Computed values

formula & space group & functional & volume [Å^3/atom] \\
\hline
CoPt$_{3}$Si$_{8}$ & Pm$\bar{3}$m & r2SCAN & 15.0 \\